| Formula | Space group | System | Theory | Result | observed |
|---|---|---|---|---|---|
| Y$_{3}$Al | Pm$\bar{3}$m | Al 2p3/2 photoelectron line | DFT-HSE06 | core-electron binding energy (CEBE) measured from the Fermi level 72.13 eV | - |
| α-BeCl2 | Ibam | - | r²SCAN+rVV10 | formation energy from the elements -1.7 eV atom⁻¹ | formation enthalpy -494 kJ/mol (SiS2 type) |